Simulation summary

crystal & case & method & remark & result \\
\hline
hydrogenated silicon-rich silicon nitride (SRN, a-SiN:H, H atomic fraction 13%) represented by Si52N56H16 & reaction Si-N + H2O → Si-OH + H-N of one molecule with one Si-N bond, at one 1.81 Å bond picked for a low product, with the attacked Si bonded to 1 H, 2 N and 1 Si, and the leaving N to 3 Si at angles of 107° and 133° to the bond & rev-vdW-DF2 on r2SCAN+rVV10 geometries & barely checked against measurements; the glass is a bond-switching model; probably about 0.2 eV too low, to judge by coupled cluster on molecules & Ea (from the molecule's lowest state next to the bond) 1.06 eV \\
clean (110) surface of NiAl & etch step SF6(g) → 2 F (each on 1 Al) + SF4 (on 1 Ni), where the SF4 is held only through its F, with no bond from its S to the surface (SF6 breaking its S-F bond), 0.92 nm² surface cell & rev-vdW-DF2//r2SCAN+rVV10 & not checked against measurements; a structure isn't fully relaxed & Ea from the adsorbed state 0.14 eV; ΔETS (relative to the separated reactants) -0.03 eV; reverse barrier 3.63 eV; effective activation energy Ea,eff (largest uphill climb from any state to a later one) 0.14 eV \\
clean (111) surface of Cu2O & ligand transfer O* + NbF5 → O-NbF4* + F*, which hands F to a top Cu atom (originally bonded to 1 O), 1.24 nm² surface cell & HSE06-D3(BJ)//r2SCAN+rVV10 & not checked against measurements; a higher saddle may lie on the way; a ligand has nearly transferred in the adsorbed state; a lower path may exist; a spin crossing wasn't calculated; a surface atom is also pulled from its site; an electron probably moves on adsorption; its electronic state is in doubt; much of the barrier may be the way back from a partly reacted state; other bonds change too; the surface has already gained unpaired spins & Ea from the adsorbed state 0.26 eV \\
Si(110), with one H on each top Si atom & etch step (*Si)(*SiH)2SiBr + HF(g) → (*Si)(*SiH)SiBrF + *SiH2 (HF breaking the Si-Si chain bond), 1.25 nm² cell & RPBE//r2SCAN+rVV10 & r2SCAN+rVV10 missed its lab check on barriers & Ea (from the adsorbed state) 2.41 eV; ΔETS vs. isolated reactants 2.33 eV; reverse barrier 1.46 eV \\
low-cristobalite SiO2(101) surface with 4.9 F per 100 Å² & etch step (*O)3SiF + HF(g) + H2O(g) → (*O)2SiF2 + *OH + H2O(g) (HF breaking the Si-O back bond, with H2O as the proton's relay), 1.63 nm² surface cell & HSE06-D3(BJ)//r2SCAN+rVV10 & r2SCAN+rVV10 missed its lab check on barriers; a lower path may exist & Ea (from the adsorbed state) 1.01 eV; ΔETS vs. isolated reactants 0.19 eV; reverse barrier height measured from the adsorbed product state 0.58 eV \\
monoclinic HfO2(-111) with hydroxyl coverages of 2.3 OH/nm² (terminal) and 2.3 OH/nm² (bridging) & reaction O-SiMe2(NMe2)* + H2O → O-SiMe2(OH)* + HNMe2 (co-reactant's ligand exchange; following O-H* + SiMe2(NMe2)2 → O-SiMe2(NMe2)* + HNMe2; the grafted Si is bonded to one O of the surface), 1.31 nm² surface cell & r2SCAN+rVV10 & this method missed its lab check on barriers; a higher saddle may lie on the way; the barrier may be largely the molecule's release from another site & Ea from the adsorbed state 2.42 eV; energy of the transition state above the separated reactants 1.11 eV; activation energy of the reverse reaction starting from the adsorbed products 2.23 eV \\
H-covered Ge(111) & reaction Si2H6(g) + H* → Si2H5* + H2(g) (exchange with a surface group; the molecule's Si atom gives one of its own H atoms to the leaving group, and takes the surface's) at a surface Ge atom, 1.25 nm² cell & RPBE//r2SCAN+rVV10 & not checked against measurements & Ea from the adsorbed state 2.06 eV; energy of the transition state above the separated reactants 2.23 eV; activation energy of the reverse reaction starting from the adsorbed products 2.25 eV; overall barrier height, largest energy difference between any state and a later, higher one, counting desorption 2.23 eV \\
amorphous Al2O3 with 7.2 OH per nm² & reaction ethanedithiol → C2H5S2* + H* (by S-H scission; ethanedithiol = 1,2-ethanedithiol), 1.11 nm² cell & HSE06-D3(BJ)//r2SCAN+rVV10 & r2SCAN+rVV10 missed its lab check on barriers; one patch of a glass that a learned potential made; the slab has a lower form & activation barrier relative to the adsorbed state 0.69 eV; saddle-point energy relative to the isolated reactants -0.42 eV \\
amorphous Si3N4 with 4.3 NH2 and 4.3 NH per nm² & reaction N-H* + TiBr4 → N-TiBr3* + HBr, 1.16 nm² cell & HSE06-D3(BJ)//r2SCAN+rVV10 & r2SCAN+rVV10 missed its lab check on barriers; includes a surface proton's move; its edge-sharing tetrahedra may be unusually reactive; one patch of a glass that a learned potential made; the saddle may be that of another motion; the slab has a lower form & activation barrier relative to the adsorbed state 1.44 eV \\
clean Ru(0001) & reaction Mo(MeCp)(CO)2(NO) → Mo(MeCp)(CO)2* + NO* (Mo(MeCp)(CO)2(NO) = dicarbonyl(methylcyclopentadienyl)(nitrosyl)molybdenum), 1.01 nm² supercell & optB88-vdW//r2SCAN+rVV10 & r2SCAN+rVV10 missed its lab check on barriers & activation barrier relative to the adsorbed state 0.67 eV; saddle-point energy relative to the isolated reactants -3.41 eV \\
clean Pt(111) & reaction HfCpCl3 → C5H4Cl3Hf* + H* (by C-H scission; HfCpCl3 = trichloro(cyclopentadienyl)hafnium), 1.07 nm² supercell & rev-vdW-DF2//r2SCAN+rVV10 & r2SCAN+rVV10 missed its lab check on barriers; its electronic state is in doubt & activation barrier relative to the adsorbed state 0.70 eV; saddle-point energy relative to the isolated reactants -0.78 eV \\
unpassivated, adsorbate-free p(2x2) Si0.5Ge0.5(100) with buckled surface dimers & reaction Si2H6 → SiH3* + SiH3*, 1.22 nm² supercell & r2SCAN+rVV10 & this method missed its lab check on barriers; a lower path may exist; one random arrangement of the alloy & activation barrier relative to the adsorbed state 0.71 eV; saddle-point energy relative to the isolated reactants 0.09 eV \\
stepped 4H-SiC(0001) surface with bilayer steps, H-terminated except at the reaction site & reaction SiCl3CH3(g) → SiCl2CH3* + Cl* (dissociative adsorption; SiCl2CH3 goes to the C atom and Cl to the Si atom) at an atom of a step's edge and a top atom bonded to it (bare C and bare Si), 2.62 nm² surface cell & rev-vdW-DF2//r2SCAN+rVV10 & r2SCAN+rVV10 missed its lab check on barriers & Ea from the adsorbed state 0.34 eV; energy of the transition state above the separated reactants -0.34 eV; reverse barrier 1.53 eV; maximum uphill energy along the reaction pathway, from any state to any later one 0.34 eV \\
bare TiN(100) & reaction MoO2Cl2 → MoO2Cl* + Cl* at a full inhibitor layer of 1,2,4-triazole (bound by triazole → C2H2N3* + ½ H2; 5.6 per nm²), 1.78 nm² cell & rev-vdW-DF2//r2SCAN+rVV10 & not checked against measurements; its electronic state is in doubt & activation barrier relative to the adsorbed state 1.93 eV \\
GaN(0001), with three F for every four top Ga atoms & etch step *GaF2 + *N + HF(g) + HF(g) → *GaF2-F + *N-H + HF(g) (HF splitting its H-F bond over GaF2 and N, with a second HF as the proton's relay), 1.05 nm² surface cell & rev-vdW-DF2//r2SCAN+rVV10 & not checked against measurements; a barrierless path may exist; a higher saddle may lie on the way; the polar slab has an unscreened field; the saddle covers only a later part of the step & Ea from the adsorbed state 2.03 eV; ΔETS (relative to the separated reactants) -0.07 eV \\
Zr2Al2O7 in the amorphous state & reaction Zr-O + H2O → Zr-OH + H-O of one molecule with one Zr-O bond, single typical site: bond length 2.06 Å, Zr under attack with 8 O neighbors, departing O with 3 Zr neighbors and angles to the bond of 111° and 121° & r2SCAN on r2SCAN+rVV10 geometries & barely checked against measurements; a learned potential made the glass; other bonds change too; probably about 0.2 eV too low, to judge by coupled cluster on molecules; the search is unsure in glasses with a metal; the highest of 2 saddles; includes the molecule's move from another atom, where it may react more easily; the attacked bond doesn't fully break; a higher saddle may lie on the way & Ea (from the molecule's lowest state next to the bond) 1.23 eV \\